{"formula": "α-cristobalite SiO2(101) with 4.9 single silanols per nm²", "case": "band of the rock of SiH3 bonded to O (2 modes per cell) at the reacting site before the step O-SiH3* + H2O → O-SiH2(OH)* + H2 (earlier: SiH3(NiPr2) binds at O-H and loses NiPr2 as HNiPr2), 1.6 nm² cell", "xc": "PBEsol", "remark": "not checked against measurements; rough, from few k-points", "per-cell infrared absorption intensity summed over x and y in the surface plane [km/mol]": 260}
{"formula": "B1 MgO", "case": "manganese in an interstitial position", "xc": "HSE06", "remark": "a lower state may be missing; this method missed its lab check on levels", "ZPL (e⁻ capture at q = +2) [eV]": 3.30, "Franck–Condon relaxation energy on electron trapping by the +2 charge state [eV]": 1.26, "mean energy of the phonons coupled to electron capture by a center of charge +2 [meV]": 68, "HR factor S, lower limit (e⁻ capture, charge state +2)": 18.6, "classical electron capture barrier for charge state +2 [eV]": 0.82, "photoluminescence peak energy for radiative recombination of a conduction-band electron with the defect in charge state +2 [eV]": 2.04}
{"formula": "m-ZrO2", "case": "iridium dopant on a zirconium site, global-minimum configuration found for each charge state", "xc": "HSE06", "remark": "not checked against measurements", "ε(0/−1) − E_v [eV]": 2.61, "pressure dependence of the (0/-1) level above E_V, d(E_T − E_V)/dP [meV/GPa]": 10, "pressure derivative of the (0/-1) level depth below the conduction-band minimum [meV/GPa]": -14}
{"formula": "cubic Y2O3", "sg": "Ia-3", "case": "aluminum dopant on an yttrium site neighboring an yttrium vacancy, charge -3, C1 symmetry, local vibrational mode: the highest of 2 found about its light atoms, mainly a stretch of O-Al", "xc": "r2SCAN", "remark": "its lab check passed, but had no case like this", "harmonic frequency ω [cm⁻¹]": 748, "¹⁸O-labelled mode wavenumber in the harmonic approximation (label replacing one ¹⁶O at 1.77 Å from the Al of the defect) [cm⁻¹]": 722}
{"formula": "InP", "sg": "F-43m", "case": "under equibiaxial tensile strain in the (111) plane, relaxed along the normal", "xc": "r2SCAN", "In-P bond length (most elongated bond) under a biaxial strain of 10% [Å]": 2.740, "In-P bond length (most elongated bond) under a biaxial strain of 12% [Å]": 2.781, "In-P bond length (most elongated bond) under a biaxial strain of 14% [Å]": 2.823, "In-P bond length (most elongated bond) under a biaxial strain of 16% [Å]": 2.866, "In-P bond length (most elongated bond) under a biaxial strain of 18% [Å]": 2.910, "In-P bond length (most elongated bond) under a biaxial strain of 20% [Å]": 2.954}
{"formula": "O2 molecule at an interstitial site in amorphous InGaZnO with an In:Ga:Zn ratio of 3:2:1", "case": "site: beside a void, form at q = 0: triplet O2, metal bonds: none on either O", "xc": "HSE06", "remark": "a learned potential made the glass; not checked against measurements, and a related check on crystals missed; one site in one model", "E_c − ε(0/−2) [eV]": 0.51, "E_c − ε(0/−1) [eV]": 0.61, "E_c − ε(−1/−2) [eV]": 0.42}
{"formula": "a-In–Ga–Zn–O with cation ratio In:Ga:Zn = 10:1:1", "case": "O atom (bonded to 2 In and 1 Ga; 2.38 Å from the defect) at an O vacancy holding two H (charge 0; as two H on metals; the missing O was bonded to 2 In, 1 Ga and 1 Zn; nearest metals Ga at 2.2 Å, Zn at 2.2 Å, In at 2.2 Å, In at 2.3 Å and In at 3.6 Å)", "xc": "r2SCAN", "remark": "such values missed their lab check; a learned potential made the glass", "C_Q(¹⁷O) [MHz]": 3.73, "η_Q": 0.70}
{"formula": "gas-phase reaction ReO3(OMe) → ReO3 + OMe", "xc": "PBE0-D3(BJ)", "remark": "not checked against measurements", "bond dissociation enthalpy at 298 K [kJ mol⁻¹]": 388.5, "reaction entropy at 298 K and 1 bar [J/(mol K)]": 167}
{"formula": "a-In–Ga–Zn–O with cation ratio In:Ga:Zn = 1:1:2", "case": "Zn atom (neighbours O at 1.94, 1.96, 2.01 and 2.17 Å; H at 1.83 Å; nearest metal Zn at 2.67 Å; 1.83 Å from the defect) at interstitial H (charge 0; as H on metal; nearest metals Zn at 1.8 Å, Zn at 1.8 Å, Ga at 2.5 Å, Zn at 2.9 Å and Zn at 3.0 Å)", "xc": "HSE06 on r2SCAN geometries", "remark": "a learned potential made the glass; the structure isn't a minimum in HSE06; the isotropic part lacks core polarization; this form is never the stable one in HSE06", "isotropic HFCC of ⁶⁷Zn [MHz]": -57.5, "smallest-magnitude ⁶⁷Zn A-tensor principal component [MHz]": -44.9, "intermediate-magnitude principal component of the zinc-67 hyperfine interaction [MHz]": -58.4, "zinc-67 principal hyperfine parameter A of largest magnitude [MHz]": -69.3}
{"formula": "clean W(110) surface", "case": "Mo(C6H6)2 adsorbed on a full inhibitor layer of (dimethylamino)trimethylsilane (bound by SiMe3(NMe2) → SiC5H14N* + ½ H2; 2.0 per nm²), less one molecule per cell,, cell footprint 1.48 nm²", "xc": "transition-state theory on r2SCAN+rVV10", "remark": "not checked against measurements; a structure isn't fully relaxed; with estimated vibrations", "Arrhenius desorption activation energy of the intact molecule at 250 °C [eV]": 3.79, "log10 of the attempt frequency for molecular desorption in s⁻¹ at 250 °C": 17.6, "log10[k_des,mol (s⁻¹)] at 150 °C": -27.6, "log10[k_des,mol (s⁻¹)] at 250 °C": -19.0, "log10[k_des,mol (s⁻¹)] at 350 °C": -13.1}
{"formula": "rearranged form of bare monoclinic HfO2(001), after replacing 2.8 O per nm² by S", "case": "reaction O(surface) + 1/2 S2(g) → S(surface) + 1/2 O2(g), simulation cell with a 1.05 nm² cross-section parallel to the surface", "xc": "RPBE//r2SCAN+rVV10", "remark": "not checked against measurements", "mean differential reaction energy over the range from zero to this coverage [eV]": 1.50}
{"formula": "NO* decomposition to N* and O* over the silicon-terminated (021) facet of C49 TiSi2 (indexed with a < c < b)", "xc": "RPBE//rev-vdW-DF2", "remark": "not checked against measurements; the surface itself rearranges", "reaction energy at infinite separation of the adsorbed species [eV]": -3.30}